Simulation summary

Bi2Sb2S3Te3 (space group Cm, No. 8), atomically thin sheet, 2-layer
functional: LDA
calculated bandgap: 0.39 eV